{"formula": "Co at the Cu Σ3 (111)[1-10] symmetric tilt GB (fcc)", "case": "solute coverage of one atom per 0.66 nm²", "xc": "r²SCAN", "remark": "this method missed its lab check", "E_seg at the most favorable segregation site, relative to a substitutional site in bulk Cu (negative if bound) [eV]": 0.01}